First-principles data

RbCN (space group Pmmn), on the lattice of KCN by revPBE0 → calculated minimum direct energy gap 7.903 eV
ordered Hg₀.₁₂₅Zn₀.₈₇₅S (space group P3m1) by PET-MAD-S 1.6 (machine-learned potential) → elastic stiffness coefficient c44 25.45 GPa, Poisson's ratio from the Hill-averaged bulk and shear moduli 0.318, aggregate compressional wave velocity V_P 4.882 km/s, isotropic aggregate V_S 2.521 km/s, θ_D from elastic constants 308.0 K
ZrTiVS₆ (space group Cm) by HSE06+D3(BJ) → maximum site-projected spin moment 1.042 μ_B
PtSeO4 (space group I-4), on the lattice of PtSO4 by B1WC → calculated energy gap 2.68 eV
Ti₂PtPdGa₂ (space group P6̄m2), P = 12 GPa by HSEsol → lowest zone-center optical phonon frequency (negative if imaginary) 55.08 cm⁻¹
ScHfMo₄ (space group F4̄3m), P = 10 GPa by HSE06 → average DOS within approximately ±0.2 eV of the Fermi level 0.561 states/eV per atom
magnesium ditelluride (space group Pnnm) by HSE06 → calculated minimum direct energy gap 1.473 eV
ordered CdS₀.₇₅Te₀.₂₅ (space group P4̄m2) by r²SCAN (remark: doubtful) → directionally averaged hole effective mass (harmonic mean) 0.585 m_0
NiCu3 (space group Pmmm) by PET-OMAD-S (machine-learned potential) → Voigt–Reuss–Hill shear modulus 58.96 GPa, aggregate Young's modulus Y (VRH) 158.1 GPa, Poisson's ratio from the Hill-averaged bulk and shear moduli 0.341, aggregate compressional wave velocity V_P 5.101 km/s, isotropic aggregate V_S 2.505 km/s, θ_D from elastic constants 376.4 K
strontium scandate (space group Fd3̄m) by rigid-ion Morse (force field) → V/N 14.4 Å³/atom
Ta4CuAl3 (space group P3m1) by EAM (force field) → V/N 16.8 Å³/atom
Mg₂CdO₃ (space group P3̄m1) by PBEsol (remark: without LO-TO splitting) → ω_max(Γ) 579 cm⁻¹
CoNiGeSi (space group Pmn21) by r²SCAN → crystallographic density D_x 7.339 g/cc, mean NN distance 2.287 Å, length of lattice vector a 3.262 Å, cell length b 5.216 Å, lattice parameter c 5.808 Å, average distance from the Co site to its 10 nearest neighbors 2.507 Å
SrMgAuSi₂ (space group F222) by r2SCAN+SOC → V/N 20.4 Å³/atom
Ga₂BN₂As (space group Imm2) by PBEsol → V/N 12.1 Å³/atom
BeAg₂SiSe₄ (space group I4̄) by SCAN+rVV10 → enthalpy of formation -0.44 eV/atom